DFT results

compound, symmetry, theory, C_abs/V of a small sphere in water (400–700 nm) [μm²/μm³], C_abs/V of a small sphere in water (700–1350 nm) [μm²/μm³]
ordered Sn3AsTe0.5S1.5, "C2/m, #12", r2SCAN+rVV10, 11, 3.5
SrPtGa3, "Cmcm, #63", r2SCAN meta-GGA, 19, 5.0
Sc3MgCu2, P4/mmm, r2SCAN meta-GGA, 28, 6.9
TaAgAl2, "P4/mmm, #123", r2SCAN meta-GGA, 13, 7.6
MgNiB4, "Cmmm, #65", r2SCAN meta-GGA, 14, 8.8
Hf2Pd3CuAl2, "P3m1, #156", r2SCAN meta-GGA, 12, 8.9
BaZnGe, "P6_3/mmc, #194", r2SCAN meta-GGA, 14, 3.9
La2InSe, "Cmcm, #63", r2SCAN+rVV10, 26, 9.6